Si dangling bond (backed by three O) with Sb in place of the Si near the interface of nitrided SiO2 on Si(001), 5.9 Å deep in a-SiO2, measured from interface 1 by r2SCAN (remark: one site in one model; shallow levels aren't counted) -> stable charge across the gap of Si 0.00 e